First-principles data

When monoclinic Hf$_{2}$TaS$_{4}$Se$_{2}$ (Cm) is calculated with HISS, the calculated band gap is 0.00 eV.

When cubic CoNbSi (F-43m) is calculated with r²SCAN, the calculated band gap is 1.08 eV.

We ran r2SCAN+D3(BJ) on the trigonal ZnMo$_{2}$ (10-10) surface (P-3m1) (19.1 Å film) and found that its calculated band gap is 0.00 eV.

We ran GGA-PBEsol on Sc2As (P4/nmm) and found that its mean atomic volume is 19.2 Å^3/atom.

We ran vdW-DF-cx on mercury on the aluminum site (Hg$_{\mathrm{Al}}$) in L21 AlNi$_{2}$V (1 in 8) and found that its density of states N(E) averaged over approximately E$_{F}$ ± 0.4 eV is 1.027 states/eV per atom.

When the (10-10) surface of wurtzite CdSe (P63mc) (3.7 Å film) is calculated with HSE06@PBE, the calculated minimum vertical band gap is 2.525 eV. As measured, bulk CdSe (α, P63mc) has a band gap of 1.74 eV (298 K).

When orthorhombic Ni$_{12}$PdCoPt$_{2}$ (Fmm2) is calculated with r²SCAN, the enthalpy of formation is -0.01 eV per atom.

We ran r²SCAN on sulfur on the chromium site (SCr) in monoclinic Cr$_{2}$K$_{2}$O$_{7}$ (C2/c) (1 in 8) and found that its substitutional energy is 1.10 eV.

When triclinic Cr$_{3}$Mo$_{3}$W$_{6}$C$_{7}$N$_{5}$ (P1) is calculated with r²SCAN (remark: doubtful: the cells may be in different spin or electronic states, so their differences needn't come from the stated change), the density of states N(E) averaged over approximately E$_{F}$ ± 0.4 eV is 0.322 states/eV per atom and the alloy formation enthalpy from the P-62m parent compounds W$_{2}$MoCrN$_{4}$ and W$_{2}$MoCrC$_{4}$ is -37.67 meV per atom.

When monoclinic NiPd$_{2}$Pt$_{2}$Fe$_{4}$ (C2/m) is calculated with GGA-PBEsol (remark: without LO-TO splitting), the maximum zone-center phonon frequency (no LO-TO splitting) is 249 cm⁻¹.

When cubic GaCo$_{2}$Ir (F-43m) is calculated with HSE12s, the density of states N(E) averaged over approximately E$_{F}$ ± 0.2 eV is 0.333 states/eV per atom, the spin polarization ratio near the Fermi energy is -22.66 % and the maximum spin magnetic moment on a single atom is 2.361 Bohr magnetons.

We ran r2SCAN+D3(BJ)+SOC on P substituting for Ge (site 2 of 5) in Sn2Ge5 (P-1) (1 in 20) and found that its density of states N(E) averaged over approximately E$_{F}$ ± 0.4 eV is 0.141 states/eV per atom.

When the L21 InPd$_{2}$Gd (110) surface (7.1 Å film) is calculated with HISS (remark: doubtful: it includes the strain energy of another functional's geometry), the surface energy is 0.98 J/m².

When cobalt on the palladium site (CoPd) in cubic Pd$_{6}$Y$_{2}$B (Fm-3m) (1 in 24) is calculated with PET-OMat-S (machine-learned potential), the substitutional energy is 0.95 eV.

When the (100) surface of Zr2Nb (P4/nmm) (8.3 Å film) is calculated with optPBE-vdW (remark: doubtful: it includes the strain energy of another functional's geometry), the surface energy is 1.82 J/m².

When the monoclinic YBa$_{2}$S$_{3}$ (010) surface (C2/m) (12.6 Å film) is calculated with GGA-PBEsol, the vacuum work function is 2.58 eV.